Computed values

compound, space group, system, functional, surface energy [J m-2]
(001) double perovskite Ca2MgWO6 surface, -, "top layer a half-occupied layer of Ca2O2, then 2 O", r2SCAN, 1.46
(0001) LaGaN surface, R-3m, "top layer N, then La", r2SCAN, 1.03
(110) D03 Ta3W surface, Fm-3m, "top layer Ta3W, then Ta3W", r2SCAN, 2.79
(001) DyFe2Ge2 surface, I4/mmm, "top layer a half-occupied layer of Dy, then Ge", r2SCAN, 1.64
(101) Ba2As surface, I4/mmm, "top layer a half-occupied layer of Ba, then Ba and As", r²SCAN+rVV10, 0.48
(100) CoCr2Se4 surface, C2/m, "top layer Cr, then Se", r2SCAN, 0.73
beta-PbO2, P42/mnm, "(110) surface, ending in O over Pb2O2", r2SCAN, 0.81
(101) CeIr2Si2 surface, I4/mmm, "top layer Si, then Ir", r2SCAN, 1.87
(001) Sr2FeO3F surface, P4/nmm, "top layer F, then Sr", r²SCAN+U, 0.55
(010) NaCaAsO4 surface, Pnma, "top layer a half-occupied layer of Na, then O", r2SCAN, 0.73
(001) VF5 surface, Pnma, "top layer F, then F and 2 F", r²SCAN+rVV10, 0.10
(010) In2Te2S surface, Imm2, "top layer InTe, then S", r²SCAN+rVV10, 0.54
(20-1) La4Al2O9 surface, P21/c, "top layer AlO2, then La4O5", r2SCAN, 1.12
SrCu4As2, R-3m, "(0001) surface, ending in half a plane of Sr over As", r2SCAN, 1.07
(100) BaC2O4 surface, P-1, "top layer Ba, then 2 O", r2SCAN, 0.41
(10-10) LiHg3 surface, P63/mmc, "top layer 2 Hg, then LiHg", r2SCAN, 0.41
SrIr2GaSi, P4/nmm, "(100) surface, ending in SrIr2GaSi over SrIr2GaSi", r2SCAN, 1.37
In3AsP2, Cc, "(010) surface, ending in In2AsP over In2P2", r²SCAN+rVV10, 0.77
Ge2Sb2Se5, P-3m1, "(0001) surface, ending in Se over Sb", r²SCAN+rVV10, 0.16
Rb3CrF7, P4/mbm, "(100) surface, ending in Rb over F", r²SCAN+U, 0.18
(010) Cs3HgBr5 surface, Pnma, "top layer Cs, then Br", r²SCAN+rVV10, 0.26
Cu2MnSiS4, Pmn21, "(120) surface, ending in CuS over MnS and S", r2SCAN, 0.34
HoZrSb, I4/mmm, "(103) surface, ending in half a plane of Zr over Sb", r²SCAN+rVV10, 1.62
(001) Sc2TeSe2 surface, Immm, "top layer a half-occupied layer of Te, then Sc", r²SCAN+rVV10, 0.67
Hf3InB, Pm-3m, "(110) surface, ending in half a plane of Hf over HfInB", r2SCAN, 2.34
(100) CuAs2O6 surface, C2/c, "top layer a half-occupied layer of Cu, then O", r2SCAN, 0.60
(101) YZn3 surface, Pnma, "top layer YZn, then Zn", r2SCAN, 1.42
CsTi2Cl7, P21/m, "(001) surface, ending in CsCl3 over Ti2Cl", r²SCAN+U+rVV10, 0.19
SrIn4, C2/m, "(001) surface, ending in In over In and Sr", r2SCAN, 0.67
(10-10) Sc2(HPO3)3 surface, P63/m, "top layer H, then P", r2SCAN, 0.52
Ti5C4N, R-3m, "(10-11) surface, ending in half a plane of N over Ti", r2SCAN, 3.84
(0001) YRu3B2 surface, P6/mmm, "top layer a half-occupied layer of YB2, then 3 Ru", r2SCAN, 2.70